Computed values

[PBE+D3(BJ)] SnPtS₄ [C2/m], at 3 GPa: volume per atom = 18.8 A^3/atom
[GGA-PBEsol] ordered ZnSe₀.₅Te₀.₅ [Pmn2₁]: compression modulus = 56 GPa
[GGA-PBE] MnFeP [P4/nmm]: calculated VBM–CBM gap = 0.00 eV
[SevenNet-l3i5+D3(BJ) (machine-learned potential)] CdLaScO4 [I4mm]: min. optical phonon freq. at Γ (imag. as negative) = -175.2 1/cm
[GGA-PBEsol] Mo₇Co [Cmmm]: E_f = 0.09 eV/atom
[r²SCAN] ordered AlSe₀.₇₅S₀.₂₅ [P3m1]: directionally averaged hole effective mass (harmonic mean) = 0.490 m_e
[GGA-PBE] Fe₂CoNi [P-6m2], (11-20) biaxial strain, ε = +2%: net magnetization = 1.71 μB per atom
[GFN1-xTB (tight binding)] TaMo3S8 [Pmm2], -0.8% uniaxial strain along [001] (remark: doubtful: it relaxed to a cell whose proportions differ from the given one's by over 8%): calculated VBM–CBM gap = 0.00 eV